Calculated properties

Compound, System, Functional, Shortest Sn-Rh distance from the solute [Å], Shortest Sn-Al distance from the solute [Å], Bader charge of the Sn solute [e], Voronoi volume of the Sn solute [Å³]
Al-site Sn at the [1-10] symmetric tilt Σ3 (112) grain boundary in CsCl-type RhAl, "ground-state solute position, one solute per 0.87 nm² of boundary", DFT (r2SCAN), 2.64, 3.08, 0.66, 15.0